HgO in P3₂21, +2% uniaxial strain along [11-20] / LDA / mean electron mass: 1.94 m_e
Pb₂InYO₇ in Imma / r²SCAN+rVV10 / mean electron mass: 0.20 m_e
1T-HfS2 in P-3m1, +2% uniaxial strain along [0001] / r²SCAN+D3(BJ) / mean electron mass: 0.61 m_e
ordered ScSb₂O₄Br₀.₅Cl₀.₅ in I4/mmm / PBEsol / mean electron mass: 0.24 m_e
C₁₈H₁₄O₂Se₂ in P1̄, -1.5% biaxial strain in the (001) plane / r²SCAN+D4 (remark: doubtful) / mean electron mass: 1.24 m_e
Pt₂SnS₃Se₃ in P3m1 / HSE06+D3 / mean electron mass: 0.47 m_e
ordered Mg₀.₇₅Cd₀.₂₅F₂ in Cmmm / LDA / mean electron mass: 0.54 m_e
ZnCaAsI in R3̄m / HSE06+D3(BJ) / mean electron mass: 0.17 m_e